Calculated properties

Within ωB97X-D3(BJ), the transition state of the gas-phase protolysis MoO2Br2 + PH3 → MoO2(PH2)Br + HBr (singlet path) is found to have an absolute value of the imaginary frequency of 632 cm⁻¹ and a sum of Hirshfeld charges on the atoms of the first reactant of -0.09 e.